{"formula": "Cu at the coincidence interface of Ru(0001) with bcc Ta(110)", "case": "area per solute 0.76 nm², surface cell ratio 6:5, relative rotation 19.5°, residual Ta strain 0.2% / -1.8%", "xc": "DFT (PBEsol)", "remark": "the same calculation in r2SCAN missed its lab check; an idealized interface, with no sites tried inside the Ta; the conductor would break within itself first", "Rice-Wang strengthening energy per solute atom (positive = strengthening, negative = embrittling), solute remaining on the Ta surface [eV]": -0.40}
{"formula": "amorphous InGaZnO4 (cooled at 270 K/ps)", "case": "O atom (neighbours Ga at 1.80 Å (which has 4 O), Ga at 1.86 Å (4 O), In at 2.38 Å (6 O)), defect-free, quenched sample 1, 1 eV broadening, energy scale calibrated to ZnO's measured peak", "xc": "r²SCAN with a full core hole", "remark": "not checked against measurements; a learned potential made the glass", "O K-edge XANES peak height (absolute cross section, peak 1 of 3) [Mb]": 1.53, "O K-edge XAS peak cross-section (peak 2 of 3) [Mb]": 0.64, "σ_peak (O K-edge XAS, peak 3 of 3) [Mb]": 0.42}
{"formula": "trimolybdenum silicide (Mo3Si)", "sg": "No. 223", "case": "Si randomly substituted for Mo, 4% of Mo sites, equivalent to 3.1 per 100 total lattice sites", "xc": "DFT (PBEsol)", "mass density [g cm⁻³]": 8.97, "volume dilatation referred to a perfect lattice of as many sites (uncertain by no less than 0.5 percentage points) [%]": -0.2}
{"formula": "HCOOH* on Ir(111)", "xc": "rev-vdW-DF2", "vibrational zero-point energy change accompanying adsorption [eV]": 0.01, "q_Bader(ads) [e]": 0.02, "ΔΦ_ads at an area of 1.03 nm² per adsorbate [eV]": -0.77, "harmonic ν_max of the adsorbate [cm^-1]": 3016}
{"formula": "gas-phase dissociative electron attachment e⁻ + AuMe(N2) → AuMe⁻ + N2", "xc": "r²SCAN-D4//ωB97X-D3(BJ)", "remark": "not checked against measurements", "0 K thermochemical limit for the reaction [eV]": 0.08}
{"formula": "amorphous In-Ga-Zn oxide (In:Ga:Zn = 4:1:1)", "case": "Zn atom (bonded to 5 O; 3.61 Å from the defect) at an O vacancy holding two H (charge 0; as two H on metals; the missing O was bonded to 2 In, 1 Ga and 1 Zn; nearest metals Ga at 2.0 Å, In at 2.4 Å, Zn at 2.4 Å, In at 2.5 Å and In at 3.2 Å)", "xc": "r2SCAN meta-GGA", "remark": "not checked against measurements; a learned potential made the glass; with the core hole its sign may differ", "initial-state Zn 1s binding energy relative to the average for zinc in the defect-free film [eV]": -0.01, "Zn 1s binding energy shift in the initial-state approximation, relative to the same atom without the defect [eV]": -0.06}
{"formula": "HfO2 + 6.25 at.% Al (cation basis), orthorhombic Pbca, antipolar, with 1.56% of O sites empty to balance the dopant charge", "case": "epitaxially strained to the (111) plane of the polar phase at +1% biaxial strain, in its own lowest-energy orientation, single Hf30Al2O63 SQS", "xc": "r²SCAN+rVV10", "average QTAIM atomic charge of Al [e]": 2.60, "average QTAIM atomic charge of Hf [e]": 2.73, "average QTAIM atomic charge of O [e]": -1.38}
{"formula": "a C dangling bond (backed by three Si) near the interface of SiO2 on the polar faces of 4H-SiC", "case": "0.8 Å into the 4H-SiC from interface 2, the C face, (000-1), of 4H-SiC against SiO2, total charge 0, reaction: C-H + H2O → C-OH + H2", "xc": "HSE06 hybrid DFT", "remark": "one path at one site in one model; an end point may not be fully relaxed; not checked against measurements", "transition-state energy E_TS referenced to the isolated neutral passivated dangling bond and H2O(g) [eV]": 6.34, "FS energy vs. lone neutral passivated center and H2O(g) [eV]": 2.48}
{"formula": "gas-phase electron-impact dissociative ionization SiF(NH2)2 + e⁻ → NH2⁺ + SiF(NH2) + 2e⁻", "xc": "ωB97M-V//ωB97X-D3(BJ)", "remark": "not checked against measurements", "0 K thermochemical limit for the reaction [eV]": 13.44}
{"formula": "gas-phase dissociation SnH(OMe)2⁻ → SnH(OMe) + OCH3⁻", "xc": "ωB97M-V//ωB97X-D3(BJ)", "remark": "not checked against measurements", "0 K dissociation energy [eV]": 2.83}
{"formula": "organosilicate glass (SiCOH) with one methyl group to three Si (modelled as Si30C10O55H30)", "case": "one H2 molecule, at one cell's lowest site, centred 2.82 Å from the nearest atom of the undisturbed glass, closest contact H to H 2.76 Å", "xc": "rev-vdW-DF2 on r²SCAN+rVV10 geometries", "remark": "not checked against measurements; the glass is a bond-switching model", "insertion energy (from the gas phase, negative when bound) [eV]": -0.13}
{"formula": "HfO2/Si(001)", "case": "O atom (bonded to 3 Hf at 2.03 to 2.11 Å; 2.6 Å from the defect's centre; 5.2 Å into the amorphous HfO2 from the interface) at an O vacancy (charge 0; 4.2 Å into the amorphous HfO2 from the interface) in a stack", "xc": "PBEsol ΔSCF on HSE06 geometries", "remark": "atoms' shifts narrowly missed their lab check; one small model of the interface", "O 1s BE shift (reference: mean peak position inside the amorphous HfO2, defect absent) [eV]": 0.30, "initial-state term of the O 1s XPS chemical shift, measured from the mean peak position within the amorphous HfO2 layer of the model without the defect [eV]": 0.39, "O 1s binding energy shift arising from final-state effects, relative to the average line inside the amorphous HfO2 in the absence of the defect [eV]": -0.09}
{"formula": "clean Cu(111) surface after uptake of 6.1 H atoms/nm²", "case": "0.66 nm^2 surface supercell", "xc": "r²SCAN+rVV10", "remark": "from a provisional projection", "initial-state average ICOHP of the back bonds to Cu left unbroken, for surface Cu that gains 1 added H neighbours [eV]": -0.86, "avg. ICOHP (Cu–Cu back bonds, intact), after modification, surface Cu bound to 1 added H [eV]": -0.81}
{"formula": "aqueous [TaO(C6H4O2)(OH)2(H2O)]⁻", "case": "distorted octahedral, singlet, ligand bound by 2 phenolic O; ligand, in any protonation state: catecholate", "xc": "ωB97M-V/SMD//B3LYP-D4 with no outer waters", "HOMO energy level (E_HOMO) [eV]": -7.656, "LUMO eigenvalue (state may have diffuse character) [eV]": 0.801, "continuum solvation energy [kJ mol⁻¹]": -323.0, "electric dipole moment with respect to the center of mass [D]": 12.88}
{"formula": "gas-phase dissociation PH(SiH3)⁺ (rearranged) → PH + SiH3⁺", "xc": "ωB97M-V//ωB97X-D3(BJ)", "remark": "not checked against measurements", "0 K dissociation energy [eV]": 3.22}
{"formula": "Sb in place of one Rh atom 4.3 Å below the Rh(111) surface", "xc": "r²SCAN+rVV10 on rescaled rev-vdW-DF2 geometries", "remark": "the same calculation in rev-vdW-DF2 missed its lab check on pure metals; the slab may have a lower magnetic state", "Sb-on-Rh defect formation energy E_f (chemical potentials: gas-phase SbH3 − 3/2 H2 for Sb, elemental solid for Rh) [eV]": -1.77}
{"formula": "the gas-phase ligand exchange NbBr5 + Al(C2H5)3 → Nb(C2H5)Br4 + Al(C2H5)2Br", "xc": "PBE0-D3(BJ)//ωB97X-D3(BJ)", "remark": "not checked against measurements", "298 K reaction enthalpy [kJ mol⁻¹]": -65.7}
{"formula": "reaction SiCH3* → CH3* + Si* on Si-terminated tetragonal MoSi2(112)", "xc": "harmonic transition-state theory on r²SCAN+rVV10//rev-vdW-DF2", "remark": "the same calculation in rev-vdW-DF2 missed its lab check on barriers; the surface itself rearranges", "log10 of the rate constant of the forward reaction in s⁻¹ at 200 °C": 1.1, "log10 of the rate constant of the forward reaction in s⁻¹ at 300 °C": 3.1, "log10 of the rate constant of the forward reaction in s⁻¹ at 400 °C": 4.6}
{"formula": "the reaction AlHF* → AlF* + H* on W(110)", "xc": "optB88-vdW//rev-vdW-DF2", "remark": "this method puts whole depositions too far uphill", "reaction energy with each species adsorbed separately [eV]": -0.13}
{"formula": "SnNi3", "sg": "No. 59", "case": "cell chosen so that a < b", "xc": "DFT (PBEsol)", "remark": "not checked against measurements", "λ_e-ph": 0.133, "λ_tr along the a axis": 0.136, "transport e-ph coupling strength in the b direction, λ_tr,b": 0.133, "λ_tr along the c axis": 0.136, "ω_log [meV]": 18.2}
{"formula": "an O vacancy near the interface of amorphous Al2O3 on bixbyite In2O3(001)", "case": "1.9 Å into the amorphous Al2O3 from interface 1, total charge +2, reaction: H in the O vacancy + H on a nearby anion → the vacancy + H2", "xc": "r2SCAN meta-GGA", "remark": "one path at one site in one model; not checked against measurements", "energy barrier from the initial state to the transition state [eV]": 1.45, "activation energy of the reverse reaction [eV]": 0.62, "reaction energy (negative = exothermic) [eV]": 0.84}
{"formula": "glassy In2O3", "case": "O atom (of a hydroxyl; neighbours In at 2.24 Å (which has 6 O), In at 2.26 Å (6 O), In at 2.27 Å (6 O); H at 0.996 Å; 1.0 Å from the defect) at interstitial H (charge -1; as a hydroxyl; nearest metals In at 2.9 Å, In at 2.9 Å, In at 2.9 Å, In at 3.0 Å and In at 3.0 Å)", "xc": "r2SCAN meta-GGA", "remark": "such values missed their lab check; a learned potential made the glass; it may ionize in a larger cell; metals trap two of the electrons, and in HSE06 such forms are almost never as stable as charge +1; includes a lasting rearrangement of the glass", "¹⁷O QCC (C_Q) [MHz]": -4.96, "asymmetry η_Q of the quadrupole coupling tensor": 0.16}
{"formula": "wurtzite GaN with 25% Ca and 25% Si on the cation sublattice", "case": "zero pressure, single Ga24Ca12Si12N48 SQS realization, lowest switching path found with all atoms free to move independently, 48 f.u.", "xc": "DFT (PBEsol)", "remark": "not checked against measurements", "ferroelectric switching barrier [meV per formula unit]": 54.3}
{"formula": "non-crystalline Ga-Zn oxide of metal composition Ga:Zn = 1:2", "case": "Zn atom (with a share of the trapped electrons; neighbours O at 1.97, 2.02 and 2.18 Å; nearest metal Zn at 2.45 Å; 1.6 Å from the defect) at an O vacancy holding one H (charge -1; as H on metal; the missing O was bonded to 1 Ga and 3 Zn; nearest metals Zn at 1.5 Å, Zn at 1.6 Å, Zn at 1.8 Å, Zn at 2.0 Å and Zn at 3.3 Å)", "xc": "r2SCAN meta-GGA", "remark": "not checked against measurements; a learned potential made the glass; metals trap two of the electrons, and in HSE06 such forms are almost never as stable as charge +1; without the cell's charged background, about 0.2 eV higher per unit of positive charge; with the core hole its sign may differ", "initial-state Zn 1s binding energy relative to the average for zinc in the defect-free film [eV]": 0.90, "Zn 1s binding energy shift in the initial-state approximation, relative to the same atom without the defect [eV]": 1.06}
{"formula": "non-crystalline In-Zn oxide of metal composition In:Zn = 1:3", "case": "O atom (bonded to 4 Zn at 1.98 to 2.02 Å), quenched structure 1, no defects", "xc": "r²SCAN with semicore states", "remark": "such values missed their lab check; a learned potential made the glass", "¹⁷O QCC (C_Q) [MHz]": -2.32}
{"formula": "Si(100)-(2×1), with one H on each dimer atom", "case": "etch step (*Si)SiI3 + I(g) → *Si• + SiI4(g) (I• breaking the last Si-Si back bond; once the site has reacted with 2 HI), 1.18 nm² cell", "xc": "HSE06-D3(BJ)//r²SCAN+rVV10", "remark": "not checked against measurements; its electronic state is in doubt; other bonds change too; without the halogen atom's spin-orbit coupling", "E(adsorbed products) − E(separated reactants) [eV]": -1.27}
{"formula": "graphite(0001)", "case": "one impact of a neutral 30 eV Ar atom, incident along the normal, aimed at a point 0.1 Å from the highest C atom, on a line that passes 0.10 Å from C at the top and 1.36 Å from C at the top, slab at 0 K, at the moment of the greatest force on the projectile", "xc": "r²SCAN+rVV10 on r²SCAN geometries", "remark": "not checked against measurements; one trajectory, not a mean", "potential energy relative to the slab at rest and the projectile at infinity [eV]": 15.28}
{"formula": "an O vacancy with added F near the interface of amorphous SiO2 on amorphous InGaZnO4 (model 2)", "case": "0.4 Å into the amorphous SiO2 from interface 1", "xc": "r2SCAN meta-GGA", "remark": "one site in one model; includes a wider rearrangement of the stack; not checked against measurements", "binding energy (positive if bound) relative to interstitial F 5.4 Å into the amorphous SiO2, Fermi level at the VBM of amorphous InGaZnO4 [eV]": 4.40, "E_b(F) referenced to F interstitial 5.4 Å inside a-SiO2, bound > 0, E_F = midgap of a-InGaZnO4 [eV]": 5.13, "binding energy relative to interstitial F 5.4 Å into amorphous SiO2, bound positive, Fermi level at the amorphous InGaZnO4 conduction band edge [eV]": 4.03}
{"formula": "Ni(iPr-dad)2 adsorbed on Al/Ni-terminated NiAl(110) precovered with 12.2 Al per nm²", "case": "1.64 nm² cell, iPr-dad: 1,4-diisopropyl-1,4-diazabutadiene", "xc": "r²SCAN+rVV10//rev-vdW-DF2", "remark": "the same calculation in rev-vdW-DF2 missed its lab check on clean surfaces; it binds differently on the clean surface", "adsorption energy difference from the bare surface (positive if weaker) [eV]": -0.02}
{"formula": "gaseous BiBr2", "case": "name: bismuth dibromide", "xc": "ωB97X-D3(BJ)", "charge on the Bi atom from Hirshfeld population analysis (HPA) [e]": 0.38, "Hirshfeld charge on each Br atom [e]": -0.19, "Hirshfeld spin on Bi": 0.85, "per-atom Br Hirshfeld spin population": 0.08}
{"formula": "I_Ta defect 2.2 Å below the Ta(110) surface", "xc": "r²SCAN+rVV10 on rescaled rev-vdW-DF2 geometries", "remark": "the same calculation in rev-vdW-DF2 missed its lab check on pure metals", "energy to replace one tantalum atom with iodine, referred to gaseous HI less half a molecule of H2 and to solid tantalum [eV]": 2.42, "energy of the impurity at this site relative to the same kind of site 4.6 Å deep (negative means more stable here) [eV]": 0.62}
{"formula": "Rh2Si", "sg": "Pnma", "case": "(100) surface, outer planes as cut: Rh/Rh/Rh/Si at depths of 0.0/0.3/1.0/1.3 Å, axes: 5.5 × 3.9 × 7.4 Å", "xc": "r²SCAN+rVV10//rev-vdW-DF2", "remark": "not checked against measurements", "electron work function [eV]": 4.35}